Calculated properties

DFT-HSE06 run on AlGaV2O8 in Cm finished: formation energy per atom = -2.43 eV atom⁻¹
MACE-MPA-0+D3(BJ) (machine-learned potential) run on magnesium metastannate in Imma, orthorhombic finished: volume per atom = 11.5 Å^3/atom
DFT-PBEsol run on Sc3AuIn2 in P4/mmm, tetragonal finished: minimum optical phonon frequency ω_min at the Γ point (imaginary modes negative) = 61.90 cm-1
PET-MAD-S 1.6 (machine-learned potential) run on ordered KMgAs0.5Sb0.5 in P4mm, tetragonal finished: volume per atom = 29.2 Å^3/atom
DFT-r2SCAN run on Zn2GaAl2 in P-3m1 finished: ρλ product along [001] = 6.006 10⁻¹⁶ Ω m²
r²SCAN+rVV10 run on Fe3AlGe2 in Cmmm, orthorhombic finished: volume per atom = 14.4 Å^3/atom
DFT-PBEsol run on Rb2AuLiSe2 in C2/m, monoclinic finished: volume per atom = 33.9 Å^3/atom
DFT-PBEsol run on PbSn5S6 in C2/m, monoclinic finished: formation energy per atom = -0.49 eV atom⁻¹
DFT-HSE06 run on scheelite-type yttrium orthovanadate finished: calculated Eg = 4.40 eV; vs lab value: YVO4 (I41/amd): band gap = 3.7 eV (host lattice of activated phosphor)
DFT-HSE06 run on gallium(II) sulfide in Pnnm, orthorhombic, -1% uniaxial strain parallel to [100] finished: calculated minimum direct band gap = 2.949 eV; vs lab value: unstrained GaS (P63/mmc): smallest direct gap = 2.83 eV (single crystal, 298 K, peak position, possibly excitonic, reflection peak)
DFT-PBEsol run on A-lanthanum oxide, +3% uniaxial deformation along [11-20], cell otherwise fixed finished: minimum optical phonon frequency ω_min at the Γ point (imaginary modes negative) = 99.22 cm-1, average ε∞ = 4.870, long-wavelength index of refraction (isotropic average) = 2.207; vs lab value: unstrained La2O3 (P-3m1): electronic permittivity = 4 (from refractive index squared), refractive index = 1.89 (at 2000 nm)
MS-B86bl run on MoAl in P6_3/mmc, hexagonal finished: calculated Eg = 0.00 eV
DFT-HSE06 run on Y2Sc2Si2N in I4/mmm, tetragonal finished: volume per atom = 19.6 Å^3/atom
DFT-PBEsol run on WAg3 in Pmmm, orthorhombic finished: compression modulus = 163 GPa
rVV10 run on Zr3PtS4Se2Te2 in P1, triclinic finished: formation energy per atom = -1.10 eV atom⁻¹
TPSS run on D019 MoIr3 finished: electronic DOS in a window of about ±0.2 eV centered on the Fermi energy = 0.592 states/eV per atom
DFT-PBEsol run on ordered Ga0.8Al0.2As in I-4, tetragonal finished: electron effective mass m* = 0.04 m_e
DFT-HSE06 run on NbTi2InB in P4/mmm, tetragonal finished: formation energy per atom = -0.38 eV atom⁻¹
RPA@r²SCAN run on CaF2-type nickel disilicide finished: formation energy per atom = -0.23 eV atom⁻¹; vs lab value: formation enthalpy = -87.7 kJ/mol
DFT-r2SCAN run on Cu2ZnIn2Se3S2 in Cm, monoclinic finished: formation energy per atom = -0.65 eV atom⁻¹
PET-MAD-S 1.6 (machine-learned potential) run on Li8Po3Te in Pm-3m, cubic finished: volume per atom = 24.6 Å^3/atom
DFT-HSE06 run on LaPt4Pd in F-43m, cubic finished: volume per atom = 18.1 Å^3/atom
GW (G₀W₀@r²SCAN) run on Sr3Ti2SnO9 in P-3m1, trigonal finished: calculated minimum direct band gap = 4.505 eV
optPBE-vdW run on TiMoS3Se in P3m1, trigonal finished: volume per atom = 20.0 Å^3/atom